First-principles data

r²SCAN gives Rh$_{2}$V(010) surface (Pnma) (8.1 Å thick film) a mean distance to the nearest neighbour of 2.416 Å, a distance between the film's outermost nuclei of 6.107 Å and a shortest distance between two atoms of 2.362 Å.

r²SCAN gives In$_{2}$B$_{2}$As$_{3}$Sb(010) surface (Cm) (5.6 Å thick film) a mean distance to the nearest neighbour of 2.239 Å, a distance between the film's outermost nuclei of 4.628 Å and a shortest distance between two atoms of 2.026 Å.